r²SCAN predicts that ZrAuIn (P6$_{3}$/mmc, #194) has a N(E) within ~0.2 eV of E$_{F}$ of 0.333 states/eV per atom and an energy difference ΔE with respect to the F$\bar{4}$3m phase of 117.8 meV atom⁻¹.
MS1 gives LaNiO3 (R-3c) a N(E) within ~0.2 eV of E$_{F}$ of 0.292 states/eV per atom.
LDA gives ordered ZrS$_{0.5}$SeTe$_{0.5}$ (Pm, #6) (+1.6% strain applied along the [001] axis) a N(E) within ~0.2 eV of E$_{F}$ of 0.166 states/eV per atom, an E(ε) − E(0) of 2.003 meV atom⁻¹ and a σ (uniaxial, tension positive) of 1.591 GPa.
r²SCAN+SOC gives Ta2Nb2CN (P3m1) a N(E) within ~0.2 eV of E$_{F}$ of 0.378 states/eV per atom.
SCAN+rVV10 predicts that Si$_{2}$Ge$_{3}$C (Imm2, #44) (shear strain of +1.5% between the [010] and [100] directions) has a N(E) within ~0.2 eV of E$_{F}$ of 0.027 states/eV per atom, an E(ε) − E(0) of 0.755 meV atom⁻¹ and a shear stress σ$_{s}$ of 0.903 GPa.
HSE gives MnCo$_{4}$Ga$_{3}$ (R$\bar{3}$m, #166) (ε$_{biax}$ = -2.4% in the (0001) plane) (remark: doubtful: the run may have ended in a false, metastable or unconverged electronic or spin state) a N(E) within ~0.2 eV of E$_{F}$ of 0.432 states/eV per atom, a spin polarization near E$_{F}$ of -43.82 %, a largest local magnetic moment (spin contribution) of 3.881 μB, an E(ε) − E(0) of 11.50 meV atom⁻¹ and an average in-plane normal stress (+ tensile, − compressive) of -5.595 GPa.
LDA (VWN) predicts that Nb$_{3}$In (Pm$\bar{3}$n, #223) has a N(E) within ~0.2 eV of E$_{F}$ of 1.620 states/eV per atom.
GGA-PBEsol gives MgHfPd$_{2}$ (Fm$\bar{3}$m, #225) (ε$_{biax}$ = +3% in the (111) plane) a N(E) within ~0.2 eV of E$_{F}$ of 0.577 states/eV per atom, an average v$_{F}$ of 5.964 10⁵ m/s, an E(ε) − E(0) of 20.26 meV atom⁻¹ and an average in-plane normal stress (+ tensile, − compressive) of 6.299 GPa.
OFR2 predicts that V$_{3}$Nb$_{5}$ (P4/mmm, #123) (cell parameters taken from V$_{3}$Mo$_{5}$) has a N(E) within ~0.2 eV of E$_{F}$ of 1.464 states/eV per atom.
r²SCAN predicts that Pt$_{2}$AuCu$_{5}$ (I4/mmm, #139) has a N(E) within ~0.2 eV of E$_{F}$ of 0.322 states/eV per atom.
rev-vdW-DF2 gives Zr4SiSn (I422) a N(E) within ~0.2 eV of E$_{F}$ of 0.515 states/eV per atom.
r²SCAN gives Y$_{2}$Ru$_{2}$Zn (Immm, #71) (shear strain of +1.2% between the [010] and [100] directions) a N(E) within ~0.2 eV of E$_{F}$ of 0.811 states/eV per atom, an E(ε) − E(0) of 0.379 meV atom⁻¹ and a shear stress σ$_{s}$ of 0.518 GPa.
GGA-PBEsol gives ZrIrP (P$\bar{6}$2m, #189) a N(E) within ~0.2 eV of E$_{F}$ of 0.703 states/eV per atom, a modulus of rigidity (Hill average) of 79.59 GPa, an isotropic Young's modulus in the Voigt–Reuss–Hill (VRH) scheme of 214.3 GPa, a second-order elastic constant C$_{11}$ of 364.8 GPa, a second-order elastic constant C$_{12}$ of 170.4 GPa and a second-order elastic constant C$_{13}$ of 180.7 GPa.
HSE predicts that MnPtNi$_{4}$ (Cmmm, #65) (+0.75% strain applied along the [100] axis) has a N(E) within ~0.2 eV of E$_{F}$ of 0.291 states/eV per atom, a spin polarization near E$_{F}$ of -27.11 %, a largest local magnetic moment (spin contribution) of 4.173 μB, an E(ε) − E(0) of 0.284 meV atom⁻¹ and a σ (uniaxial, tension positive) of 0.934 GPa.
optB86b-vdW predicts that BaNiRhGe$_{2}$ (I$\bar{4}$m2, #119) has a N(E) within ~0.2 eV of E$_{F}$ of 0.684 states/eV per atom.
GGA-PBEsol predicts that HfIr2Ga (I4/mmm) (-0.8% biaxial strain in the (001) plane) has a N(E) within ~0.2 eV of E$_{F}$ of 0.245 states/eV per atom, an average v$_{F}$ of 8.515 10⁵ m/s, an E(ε) − E(0) of 2.070 meV atom⁻¹ and an average in-plane normal stress (+ tensile, − compressive) of -2.568 GPa.
optB86b-vdW gives Ni$_{4}$MgSb (C2/m, #12) (cell parameters taken from Ni$_{4}$ZnSb) a N(E) within ~0.2 eV of E$_{F}$ of 0.646 states/eV per atom.
OFR2 gives TiCu2Sn (P4/mmm) a N(E) within ~0.2 eV of E$_{F}$ of 0.706 states/eV per atom and an average v$_{F}$ of 3.360 10⁵ m/s.
rev-vdW-DF2 predicts that NbRu2Pt (P4/mmm) has a N(E) within ~0.2 eV of E$_{F}$ of 0.792 states/eV per atom and an average v$_{F}$ of 4.626 10⁵ m/s.
BEEF-vdW predicts that LaMnAs (P4/nmm) has a N(E) within ~0.2 eV of E$_{F}$ of 0.719 states/eV per atom, a spin polarization near E$_{F}$ of 0.08 % and a largest local magnetic moment (spin contribution) of 1.987 μB.
rVV10 gives SnZrS$_{2}$Te$_{2}$ (Cm, #8) a N(E) within ~0.2 eV of E$_{F}$ of 0.357 states/eV per atom, a modulus of rigidity (Hill average) of 10.22 GPa, an isotropic Young's modulus in the Voigt–Reuss–Hill (VRH) scheme of 27.33 GPa and a Poisson's ratio (Hill) of 0.338.
HSE gives TaW2N3 (P4/mmm) a N(E) within ~0.2 eV of E$_{F}$ of 0.154 states/eV per atom, a modulus of rigidity (Hill average) of 227.9 GPa, an isotropic Young's modulus in the Voigt–Reuss–Hill (VRH) scheme of 565.4 GPa, a second-order elastic constant C$_{11}$ of 787.9 GPa, a second-order elastic constant C$_{12}$ of 130.2 GPa and a second-order elastic constant C$_{13}$ of 162.2 GPa.
HSE predicts that PtSn$_{2}$ (Pnnm, #58) has a N(E) within ~0.2 eV of E$_{F}$ of 0.425 states/eV per atom.
HISS+SOC gives Lu$_{2}$Rh$_{2}$Sb (Immm, #71) a N(E) within ~0.2 eV of E$_{F}$ of 0.254 states/eV per atom.